Calculated properties

[DFT-PBEsol] BaSrCo2Rh4In8 (space group P2/m, No. 10) (remark: without LO-TO splitting): highest Γ-point phonon frequency = 213 cm⁻¹
[MACE-MPA-0 (machine-learned potential)] Ca2RuAg3O6 (space group C2/m, No. 12) (remark: without LO-TO splitting): highest Γ-point phonon frequency = 569 cm⁻¹
[WC] Ga2BN3 (space group Imm2, No. 44) (remark: without LO-TO splitting): highest Γ-point phonon frequency = 928 cm⁻¹
[MACE-MPA-0 (machine-learned potential)] CoZn2Ge (space group P6_3/mmc, No. 194) (remark: without LO-TO splitting): highest Γ-point phonon frequency = 262 cm⁻¹